First-principles data

We ran PBEsol+DMFT at 600 K with a fixed double counting, paramagnetic on GdFe<sub>4</sub>B (P6/mmm) and found that its charge gap of the paramagnetic DMFT solution is 0.0 eV, its largest DMFT instantaneous local moment m<sub>inst</sub> along the spin quantisation axis is 2.35 Bohr magnetons and its maximum persistent local moment μ<sub>loc</sub> (one Cartesian component, paramagnetic DMFT) is 1.77 Bohr magnetons.
We ran r2SCAN+U on BaZnCoF<sub>7</sub> (P2<sub>1</sub>/c) and found that its shear modulus μ is 30 GPa and its E is 78 GPa.
We ran r²SCAN on ZrAuIn (F-43m) and found that its maximum longitudinal piezoelectric constant e<sub>33</sub> is 0.29 C/m², its largest d<sub>33</sub> over all crystal orientations is 2.2 pC/N, its piezoelectric voltage coefficient g<sub>33</sub> along the direction of its maximum is 10.7 mV m/N, its highest piezoelectric charge constant in shear is 3.9 pC/N, its hydrostatic piezoelectric coefficient d<sub>h</sub> is 0.0 pC/N and its highest piezoelectric coupling k² for thickness-longitudinal vibration is 0.2 %.
When HfTaB<sub>2</sub> (Amm2) is calculated with r²SCAN, the V/N is 12.0 Å³/atom.